| Compound | Space group | Case | Functional | Result |
|---|---|---|---|---|
| Mg3Zn2O5 | C2/m | - | r2SCAN meta-GGA | magnetic moment 0.00 Bohr magnetons per atom |
| Sn3Ge19Si4 | P1, no. 1 | - | r²SCAN+rVV10 | magnetic moment 0.00 Bohr magnetons per atom |
| LiSi2N3 | Pbcn, no. 60 | H_i center | r2SCAN meta-GGA | binding energy of a single interstitial H atom -2.88 eV; effective volume of one added hydrogen atom 2.7 Å³; M_tot(host cell + one H atom) − M_tot(host cell) 1 μ_B |
| Mg10Sb2Te7 (100) | C2, no. 5 | - | r²SCAN+rVV10 | surface energy σ 0.47 J/m^2 |
| GaCrSe3 | P31c, no. 159 | - | HSE06 hybrid DFT | calculated min. direct gap 1.78 eV |
| bismuth(III) arsenate (BiAsO4) | P2_1/m, no. 11 | - | r²SCAN+rVV10 | modulus of elasticity in shear 31 GPa; Young modulus 79 GPa |
| CoZr7Br6 | R-3, no. 148 | - | r2SCAN meta-GGA | enthalpy of formation -0.83 eV per atom |
| CsZn2AlTe4 | P3_221, no. 154 | - | HSE06+D3 | volume 31.0 A^3/atom |
| Fe2Mo3O12 | R-3c | - | r²SCAN+U | volume 17.6 A^3/atom |
| silicon ditelluride (SiTe2) | Ibam, no. 72 | - | HSE06 hybrid DFT | calculated min. direct gap 1.15 eV; calculated fundamental gap including spin–orbit effects 1.05 eV |
| Li6YSb3 | R-3m | - | r2SCAN meta-GGA | volume 19.8 A^3/atom |
| AcWN3 | R3c | - | r²SCAN+rVV10 | enthalpy of formation -1.28 eV per atom |
| UCoC2 | P4/nmm | dilute Cu solute | r2SCAN meta-GGA | dilute heat of solution of Cu 0.79 eV; enthalpy of solution of Cu at saturation 0.79 eV; Cu solute misfit volume ΔV 3.4 Å³; change in heat of solution ΔH_sol on going from the elemental reference to saturation 0.00 eV |
| CaZr3C2N2 (01-18) | R-3m, no. 166 | - | r2SCAN meta-GGA | NH3 adsorption energy ΔE_ads in the molecular state from r2SCAN -0.71 eV |
| SrNi2 (0001) | P-3m1, no. 164 | slab: large | RPBE | RPBE-calculated hydrogen adsorption energy ΔE_H* -0.52 eV; RPBE adsorption energy of CO -0.44 eV; DFT-RPBE adsorption energy of atomic hydrogen minus that of CO -0.09 eV |
| Al2VS4 | Pnma, no. 62 | - | r²SCAN+rVV10 | volume 18.4 A^3/atom |